## hexagonal NiY2As2 (space group P63/mmc, #194)
HSE03 results
average DOS within approximately ±0.2 eV of the Fermi level: 0.220 states/eV per atom

## ordered Hf0.5Zr0.5STe, free-standing 2D crystal
DFT (PBEsol) results
workfunction: 5.05 eV

## monoclinic Si3CSn2 (space group Cm, #8), (010) face, 5.8 Å thick layer
r2SCAN+SOC results
workfunction: 4.93 eV

## tetragonal Sr3AsClBr2 (space group P4/mmm, #123), S incorporated on the Br sublattice (S_Br), substitution level 1/8
DFT (r2SCAN) results
ΔE_sub: 1.59 eV

## RbGaF3 (space group P-1)
HISS+SOC results
calculated minimum direct band gap: 7.178 eV

## orthorhombic At (space group Cmce, #64)
r2SCAN+D3(BJ)-ATM results
atomic volume: 45.9 Å3/atom

## InSn (space group Pmmn), (001) surface, 20.1 Å film
DFT (r2SCAN) results
surface energy γ: 0.26 J m-2

## AuMgSr2, thin (110)-oriented layer, around 8 Å in thickness, indices relative to the ordered structure's axes, outermost Au exchanged for Ag
hybrid DFT (HSE06) results
remark: doubtful
average DOS within approximately ±0.2 eV of the Fermi level: 0.710 states/eV per atom

## monoclinic ordered Hf0.75Ti0.25Br2.5I0.5 (space group Cm, #8)
HSE12s results
magnetic moment per atom: 0.12 Bohr magnetons per atom

## orthorhombic Al5NiCo2Ru2 (space group Amm2, #38), (010) face, 8.1 Å thick layer
DFT (r2SCAN) results
mean nearest-neighbour (NN) spacing: 2.490 Å
distance between the top and bottom atomic planes of the slab: 6.284 Å
minimum atomic pair distance r_min: 2.434 Å

## Pd8Cu3 (space group C2/m), (100) surface, 8.3 Å film
hybrid DFT (HSE06) results
remark: doubtful: it includes the strain energy of another functional's geometry
surface energy γ: 1.59 J m-2

## orthorhombic ordered ZnSe0.8Te0.2 (space group Imm2, #44), neutral Li interstitial defect (Li_i), 30-atom supercell, elemental reference states
r2SCAN+SOC results
remark: doubtful: it includes the strain energy of another functional's geometry
ΔEf: 0.78 eV

## cubic TiMgF6 (space group Fm-3m, #225), Bi incorporated on the Mg sublattice (Bi_Mg), substitution level 1/4
LDA (VWN) results
net μ_spin per cell: 1 Bohr magnetons
largest local spin magnetic moment μ_spin: 0.249 Bohr magnetons

## monoclinic Cu3Co3Ta2 (space group Cm, #8), (010) face, 3.6 Å thick layer
HISS results
remark: doubtful
workfunction: 4.08 eV

## rhombohedral Pt3PdSe8 (space group R-3, #148)
DFT (LDA) results
average DOS within approximately ±0.4 eV of the Fermi level: 0.573 states/eV per atom
isotropic Poisson ratio (VRH): 0.370
longitudinal wave velocity of the polycrystalline aggregate: 4.325 km/s
isotropic aggregate VS: 1.962 km/s
elastic-constant Debye temperature TD: 247.5 K

## monoclinic ordered Sn0.5Ge0.5In2Te4 (space group C2/m, #12)
rVV10 results
heat of formation: -0.22 eV atom⁻¹

## φ-In2Ag (space group I4/mcm, #140), Ir incorporated on the In sublattice (Ir_In), substitution level 1/16
v2-sregTM results
average DOS within approximately ±0.4 eV of the Fermi level: 0.394 states/eV per atom

## rhombohedral RhIr (space group R-3m, #166), Cu incorporated on the Ir sublattice (Cu_Ir), substitution level 1/16
DFT (r2SCAN) results
average DOS within approximately ±0.4 eV of the Fermi level: 1.076 states/eV per atom

## orthorhombic ordered Hf0.5Ti0.5VMo4 (space group Pmm2, #25)
PET-OMat-S (machine-learned potential) results
heat of formation: 0.14 eV atom⁻¹

## LaRh4Ge2 (space group P42/mnm)
PET-OMAD-S (machine-learned potential) results
atomic volume: 16.5 Å3/atom

## hexagonal CuRhMg2Ba4 (space group P-6m2, #187), neutral Mg vacancy defect (Vac_Mg) (next to 3 Rh), cell size N_atoms = 32
WC results
average DOS within approximately ±0.4 eV of the Fermi level: 0.650 states/eV per atom

## monoclinic CoSc2SiGe (space group C2/m, #12), (010) face, 5.9 Å thick layer
hybrid DFT (HSE06) results
remark: doubtful: it includes the strain energy of another functional's geometry
surface energy γ: 2.09 J m-2

## rhombohedral ordered Mg0.25Hg0.5Zn0.25Te (space group R3m, #160)
PET-MAD-S 1.6 (machine-learned potential) results
elastic constant C44: 11.56 GPa
isotropic Poisson ratio (VRH): 0.344
longitudinal wave velocity of the polycrystalline aggregate: 3.051 km/s
isotropic aggregate VS: 1.486 km/s
elastic-constant Debye temperature TD: 154.6 K

## Ni2Fe, thin (001)-oriented layer, roughly 9 angstroms thick
hybrid DFT (HSE06) results
average DOS within approximately ±0.2 eV of the Fermi level: 0.221 states/eV per atom
spin polarisation in the vicinity of the Fermi level: -16.03 %
largest local spin magnetic moment μ_spin: 3.321 Bohr magnetons

## triclinic Cu7Au3 (space group P-1, #2), neutral Cu vacancy defect (Vac_Cu) (site 4 of 4), cell size N_atoms = 30
DFT (PBEsol) results
average DOS within approximately ±0.4 eV of the Fermi level: 0.288 states/eV per atom

## monoclinic ordered Mo0.375W0.625N (space group C2/m, #12)
DFT (PBEsol) results
atomic volume: 9.9 Å3/atom

## V2O3 (space group R-3), (11-20) surface, 7.2 Å film
DFT (r2SCAN) results
remark: doubtful
surface energy γ: 1.40 J m-2

## stannite ZnCu2GeS4 (space group I-42m, #121), Sn incorporated on the Zn sublattice (Sn_Zn), substitution level 1/4
MS0 results
calculated widest gap in the density of states around EF: 0.574 eV
calculated E_LUMO − E_HOMO: 0.574 eV
observed: undoped ZnCu2GeS4 (stannite, I-42m): band gap = 2.25 eV (300 K, direct)

## monoclinic Sn3O4 (space group P21/c, #14), Mo incorporated on the Sn sublattice (Mo_Sn) (3-fold site), substitution level 1/12
r2SCAN+rVV10 results
remark: doubtful
largest local spin magnetic moment μ_spin: 1.358 Bohr magnetons

## monoclinic SnHf3O8 (space group P2, #3), Ta incorporated on the Hf sublattice (Ta_Hf) (site 1 of 3), substitution level 1/6
DFT (LDA) results
remark: doubtful: it includes the strain energy of another functional's geometry
ΔE_sub: 3.01 eV

## hexagonal AuRbTe (space group P63/mmc, #194)
DFT (r2SCAN) results
heat of formation: -0.78 eV atom⁻¹

## rhombohedral GaFe (space group R-3m, #166)
hybrid DFT (HSE06) results
average DOS within approximately ±0.4 eV of the Fermi level: 0.324 states/eV per atom
spin polarisation in the vicinity of the Fermi level: -20.56 %
largest local spin magnetic moment μ_spin: 3.008 Bohr magnetons